tetragonal YLiSe$_{2}$ in P4/mmm / vdW-DF-cx / formation energy from the elements: -1.76 eV per atom